r2SCAN+D3(BJ) gives phosphorus replacing sulfur in triclinic ordered ReS0.5Te1.5 (space group P-1) (substituted fraction x = 1/6) a unit-cell edge length a of 6.906 angstrom, a lattice parameter b of 6.834 angstrom, a unit-cell parameter c of 7.110 angstrom, a mean dopant–neighbour distance over the 3 closest atoms of 2.376 angstrom and a relative change in mean atomic volume of -1.448 %.
PBEsol gives gold replacing copper (6-fold site) in rhombohedral nickel copper sulfide (Ni3Cu3S8) (space group R-3m) (substituted fraction x = 1/6) an average DOS within approximately ±0.4 eV of the Fermi level of 0.626 states/eV per atom.
HSE06 gives a (010)-oriented film of hafnium copper germanide (Hf2CuGe) (ca. 8 Å thick, in the ordered crystal's own setting, outermost Cu sites occupied by Ni) a theoretical energy band gap of 0.00 eV.
MACE-MPA-0 (machine-learned potential) predicts that Sr4IrRuO8 (space group Cmmm) has a maximum phonon frequency at Γ (simulation cell) of 708.6 1/cm.